DFT results

[RPBE//r2SCAN+rVV10] Cl-covered Mo(110) (5.4 Cl atoms per nm² on the terrace), etch step *MoO2Cl + *Cl → MoO2Cl2(g) (the Mo is an adatom, and takes Cl from the terrace), periodic surface cell, 1.12 nm² in area (remark: not checked against measurements; the initial surface has a lower form): reaction energy including product desorption = 1.99 eV, ΔEr for forming the adsorbed products, before they desorb = -0.27 eV
[r2SCAN+rVV10] amorphous SiO2, reaction Si-O + HBr → Si-Br + H-O of one molecule with one Si-O bond, at one 1.6 Å bond picked as typical, with the attacked Si bonded to 4 O, and the leaving O to 2 Si at an angle of 165° to the bond (remark: this method missed its lab check on reaction energies; a learned potential made the glass; the attacked bond doesn't fully break): reaction energy ΔE referenced to the isolated molecule and the bare glass, negative if favorable = 1.22 eV
[r2SCAN+rVV10] bare Ru(0001), reaction HfCl4 → HfCl3* + Cl* at a full inhibitor layer of diethyl sulfide (bound by Et2S → C2H5S* + C2H5*; 2.5 per nm²), less one molecule per cell,, 1.57 nm² cell (remark: not checked against measurements): ΔE, separated reactants → adsorbed products = -3.00 eV
[ωB97M-V//r2SCAN+rVV10] amorphous Si3N4 with 4.3 NH2 and 4.3 NH per nm², reaction [C2H2N3]* + Ru(tmm)(CO)3 → [C2H2N3]Ru(tmm)(CO)2* + CO (Ru(tmm)(CO)3 = tricarbonyl(trimethylenemethane)ruthenium) at a full inhibitor layer of 1,2,4-triazole (bound by triazole + NH2* → C2H2N3* + NH3; 3.4 per nm²), less one molecule per cell,, 1.16 nm² cell (remark: not checked against measurements; its edge-sharing tetrahedra may be unusually reactive; one patch of a glass that a learned potential made; the separated products may be too high; the slab has a lower form): E(separated products) − E(separated reactants) = 0.12 eV